First-principles data

Within optB88-vdW//r2SCAN+rVV10, the reaction CoCp2 → Co(C5H5)* + C5H5* (CoCp2 = bis(cyclopentadienyl)cobalt) on a-HfO2 (6.7 OH/nm²) (1.19 nm² cell) (remark: r2SCAN+rVV10 missed its lab check on barriers; a lower path may exist; a spin crossing wasn't calculated; a structure isn't fully relaxed; its electronic state is in doubt; one patch of a glass that a learned potential made; the path was followed in a higher electronic state; the saddle covers only part of the step) is found to have an activation barrier (from the adsorbed state) of 1.97 eV and a transition-state energy (relative to the separated reactants) of 0.81 eV.